Computed values

## β-Si3N4(0001) with 6.0 × 10¹⁴ F/cm² and 6.0 × 10¹⁴ NH/cm², etch step (*N)2SiF2 + FNO(g) → (*N)SiF3 + *N(NO) (FNO breaking the Si-N back bond; once the site has reacted with 1 HF; the site also has a dative bond to *NH2), 1.50 nm² surface cell
HSE06-D3(BJ)//r2SCAN+rVV10 results
remark: not checked against measurements; other bonds change too
ΔEr for the best of the sites examined (separated reactants to product): -0.72 eV

## reaction H2O* + O* → 2 OH* on Al/Cu-terminated θ-CuAl2(101)
RPBE//rev-vdW-DF2 results
reaction barrier referenced to the separately adsorbed reactants: 0.24 eV

## CO2_ad on the Si termination of tetragonal MoSi2(112) already bearing O adatoms at an areal density of 7.3 nm⁻², surface cell area 1.24 nm²
rev-vdW-DF2 results
remark: the surface itself rearranges; the layer rearranges into a lower form than its reference; the layer has a lower arrangement that the search missed; may include a further rebuilding of the surface
d_min(C–Mo), adsorbate C to surface Mo: 2.13 Å
d_min(C–Si), adsorbate C to surface Si: 2.28 Å
length of the longest O-C bond within the adsorbed species: 1.35 Å

## hexagonal Ta5N6 (P63/mcm), nickel on the tantalum site, energetically preferred site among the inequivalent ones
r2SCAN results
remark: not checked against measurements; the ideal crystal is unstable in this method
solution energy of Ni relative to bulk Ni and bulk Ta: 1.45 eV

## gaseous AlHF2, name: difluorohydridoaluminium
binary-encounter-Bethe (BEB) theory on G0W0 levels//ωB97X-D3(BJ) results
remark: not checked against measurements
15 eV total electron ionisation (EI) cross-section: 0.114 Å²
20 eV total electron ionisation (EI) cross-section: 1.04 Å²
30 eV total electron ionisation (EI) cross-section: 2.70 Å²
50 eV total electron ionisation (EI) cross-section: 4.30 Å²
70 eV total electron ionisation (EI) cross-section: 4.88 Å²
100 eV total electron ionisation (EI) cross-section: 5.06 Å²

## alpha-quartz silicon(IV) oxide (P3221), pair made of interstitial fluorine and hafnium on the silicon site, net spin moment: 1 μB for charge 0, 0 μB for charge -1, metastable defect configuration for charge -1
r2SCAN results
remark: from an extrapolated curve; such barriers missed their lab check, and real ones can be far lower
classical hole capture barrier at charge -1 from the configuration coordinate diagram: 0.02 eV
hole capture barrier from Marcus theory (initial charge state -1): 0.00 eV

## gaseous WH, name: tungsten monohydride
G0W0@ωB97X-D3(BJ)//ωB97X-D3(BJ) results
remark: not checked against measurements
binding energy of occupied level 1 counted down from the HOMO, degenerate levels counted once: 8.0 eV
binding energy of occupied level 2 counted down from the HOMO, degenerate levels counted once: 8.4 eV
binding energy of occupied level 3 counted down from the HOMO, degenerate levels counted once: 10.5 eV
binding energy of occupied level 4 counted down from the HOMO, degenerate levels counted once: 11.3 eV

## 2H-moly disulfide, pair made of carbon on the sulfur site and carbon on the sulfur site, 2H polytype, at the measured lattice, charge 0, D3h symmetry, local vibrational mode: the 3rd highest of 5, shared by the defect's C and C, 2-fold degenerate
r2SCAN results
change in harmonic wavenumber when both of the defect's carbon-12 atoms are replaced by carbon-13: -24.3 cm^-1

## Co(acac)2 on CoAl(110) with a mixed Al/Co termination, acac: acetylacetonate
r2SCAN+rVV10//rev-vdW-DF2 results
remark: the same calculation in rev-vdW-DF2 missed its lab check on binding energies; the energy of spin polarization is rev-vdW-DF2's; the program warned about an electronic state; may be bound too weakly, as this method favours another spin; the slab's lower magnetic state isn't used
harmonic ΔG_ads at 200 °C, 10 Pa: -1.61 eV
harmonic ΔG_ads at 300 °C, 10 Pa: -1.22 eV
harmonic ΔG_ads at 400 °C, 10 Pa: -0.84 eV

## bilayer of GaSe-type Ga2SSe (S-Ga-Ga-Se from the bottom) on HfS2 in AbC BccB stacking, site letters run upward, cations lowercase and anions uppercase, layers constrained to equal in-plane lattice constants
optB86b-vdW results
remark: not checked against measurements
valence band edge Ev relative to the vacuum above the top surface: -6.003 eV
CB edge position vs. top vacuum level: -5.008 eV

## slab model of the tetragonal HfO2 (112) surface (P42/nmc, free-standing, 8 cation layers), indexed with a = 3.6 Å, b = 3.6 Å, c = 5.2 Å, 1 × (O → NH) per 36 Å² on each surface
HSE06 on r2SCAN+rVV10 geometries results
remark: not checked against measurements; the bare film is only metastable; it may have no barrier to the lower form; sensitive to the arrangement of H; only metastable
shift in bulk-based ionization potential from the bare-slab value (averaged over both surfaces): 0.25 eV

## the reaction Nb(CH3)* → Nb* + CH3* on Si-terminated NbSi2(10-12) precovered with 9.8 Si per nm², 1.53 nm² cell
harmonic transition-state theory on rev-vdW-DF2 results
remark: this method missed its lab check on clean surfaces' barriers; the surface itself rearranges
log10 of the forward rate coefficient in s⁻¹ at 200 °C: 5.6
log10 of the forward rate coefficient in s⁻¹ at 300 °C: 6.6
log10 of the forward rate coefficient in s⁻¹ at 400 °C: 7.3
log10(k_rev/s⁻¹) at 300 °C, per site at unit coverages: 0.7

## GaAl7N8 (Cm), Na on Ga's site, an ordered alloy
DD-RSH-CAM results
remark: a further charge may be stable
most positive stable charge state: 1 e
lowest charge state that is stable: -2 e

## orthorhombic hafnium disilicide (Cmcm), free-standing [100] nanowire (d = 1.3 nm), 30 atoms/cell, cell formula Hf10Si20
PBEsol + non-self-consistent spin-orbit coupling on rescaled r2SCAN geometries results
remark: partly reconstructed from the ideal cut
density of states at the Fermi level: 0.491 states/(eV atom)

## adlayer of EtCp on Al-terminated Ni2Al3(10-11), surface cell area 1.93 nm²
optB88-vdW//rev-vdW-DF2 results
remark: not checked against measurements
E_f per adsorbate at 4.1 nm⁻² (average, referenced to CH4(g) and H2(g)): 6.00 eV

## monoclinic gallium sesquioxide, pair made of zinc on the gallium site and germanium on the gallium site, charge state +1, total spin 1/2, Ga sites with CN = 4 (avg. Ga–O 1.84 Å) and CN = 4 (avg. 1.84 Å), point group ≈ C1
r2SCAN on HSE06 geometries results
net unpaired spin on all gallium atoms combined: -0.02 electrons
net unpaired spin on all germanium atoms combined: 0.00 electrons
net unpaired spin on all oxygen atoms combined: 1.01 electrons
net unpaired spin on all zinc atoms combined: 0.01 electrons

## diamond-cubic germanium, pair made of interstitial lithium and a germanium vacancy, spin magnetic moments of 2 and 1 μB in charge states -1 and -2, respectively
HSE06 results
remark: the spin is unsure; less sure for a partly filled level; depends on the cell's size; from an extrapolated curve; such barriers missed their lab check, and real ones can be far lower
classical electron-capture energy barrier from the crossing of the configuration-coordinate curves, initial charge -1: 0.73 eV
classical hole capture barrier at charge -2 from the configuration coordinate diagram: 0.49 eV

## ZnF2(110) with one added ZnF2 unit, ligand transfer F* + HCl → Cl* + HF, which hands Cl to the added Zn atom (originally bonded to 5 F), 1.65 nm² cell
rev-vdW-DF2//r2SCAN+rVV10 results
remark: not checked against measurements
reactant adsorption energy before reaction (negative means binding): -0.59 eV
reaction energy from the separated reactants to the adsorbed products, before desorption: -0.89 eV
reaction energy with the surface in its lowest-energy configuration found, separated reactants to separated products: -0.43 eV

## W on Hf's site near the interface of amorphous HfO2 on monolayer WSe2, 1.8 Å into the amorphous HfO2 from interface 1, at a site bonded to 5 O
r2SCAN+rVV10 results
remark: one site in one model; shallow levels aren't counted; includes a wider rearrangement of the stack
energetically favored charge state with EF at the top of the valence band of monolayer WSe2: 2 e
stable charge state with the Fermi level at the conduction band minimum of monolayer WSe2: -1 e

## 2H-tungsten(IV) selenide, tungsten monovacancy, spin magnetic moments of 3 and 2 μB in charge states -1 and -2, respectively
DD-r2SCAN results
remark: the spin is unsure; an unsure charge correction
configuration-coordinate difference ΔQ between the q = -1 and q = -2 equilibrium geometries: 3.84 amu^½ Å
ΔR_max between charge states -1 and -2: 0.18 Å

## splitting of adsorbed H2 into 2 adsorbed hydrogen atoms on the iridium (211) surface carrying 1.8 CH2CHCH2 species per square nanometer, surface cell area 1.09 nm²
RPBE//rev-vdW-DF2 results
remark: the saddle is mainly another motion than the bond's breaking
Ea,rev (from separately adsorbed products): 1.55 eV
ETS relative to the gas-phase reactant: 0.36 eV

## amorphous In-Ga-Zn oxide (In:Ga:Zn = 3:1:2), In atom (neighbours O at 2.08, 2.16, 2.20 and 2.29 Å; H at 1.79 Å; nearest metal In at 3.01 Å; 1.79 Å from the defect) at an O vacancy holding two H (charge 0; as two H on metals; the missing O was bonded to 4 In; nearest metals In at 2.1 Å, In at 2.2 Å, In at 2.5 Å, In at 2.5 Å and Ga at 3.6 Å)
LAK on r2SCAN geometries results
remark: such values missed their lab check, which had only other elements; a learned potential made the glass
¹¹⁵In NMR quadrupolar coupling parameter C_Q: -229 MHz
quadrupole asymmetry parameter η: 0.67

## polar orthorhombic (Pca21) Hf0.5Zr0.5O2 with Y on 6.25% of the cation sites and P on 6.25% of the cation sites, stress-free, one quasi-random Hf14Zr14Y2P2O64 cell
r2SCAN+rVV10 results
remark: not checked against measurements
Hill average of the bulk modulus, KH: 187 GPa
polycrystalline shear modulus in the Hill approximation: 87 GPa

## cubic Ga3AlP4 (P-43m), iridium on the aluminum site, atomically ordered alloy
r2SCAN with HSE06 band edges results
remark: a further charge may be stable
most positive stable charge state: 2 e